DFT results

CdSnO3 (C2/m), +2.4% biaxial strain in the (100) plane; DFT (PBEsol); longest O–neighbour distance in the first coordination sphere 2.262 Å; out-of-plane strain ε_⊥ for the (100) orientation -1.548 %
orthorhombic WTiO4 (Cmmm), +2% uniaxial strain parallel to [010]; DFT (PBE); longest O–neighbour distance in the first coordination sphere 2.068 Å; mean ε_trans -0.325 %
Hf3N2O3 (Cmcm), -0.75% uniaxial strain along [100]; DFT (PBEsol); longest O–neighbour distance in the first coordination sphere 2.304 Å; mean ε_trans 0.258 %
monoclinic In3Cu5O4 (Pm), 6 GPa; DFT (PBEsol); longest O–neighbour distance in the first coordination sphere 1.939 Å; ΔV/V -10.51 %